Task: estimate the r2SCAN meta-GGA result for Pd2ScF8 (space group C2/m, monoclinic).
Answer: volume 13.4 Å³ per atom

Task: estimate the r2SCAN+rVV10 result for C23H13NO2 (space group P2_1/m, monoclinic).
Answer: volume 9.7 Å³ per atom

Task: estimate the r2SCAN meta-GGA result for RaTi(PO4)2 (space group C2/m).
Answer: volume 14.4 Å³ per atom

Task: estimate the r2SCAN+rVV10 result for Rb3Cd2Br7 (space group I4/mmm, tetragonal).
Answer: volume 34.2 Å³ per atom

Task: estimate the r2SCAN meta-GGA result for LaIn8 (space group I4/mmm).
Answer: volume 26.7 Å³ per atom

Task: estimate the r2SCAN meta-GGA result for Ce2SbON (space group I-4m2, tetragonal).
Answer: volume 20.1 Å³ per atom

Task: estimate the r2SCAN meta-GGA result for CaCu4Si3 (space group P4/mmm).
Answer: volume 15.1 Å³ per atom

Task: estimate the r2SCAN+rVV10 result for Nb5V3S20 (space group Cm, monoclinic).
Answer: volume 19.2 Å³ per atom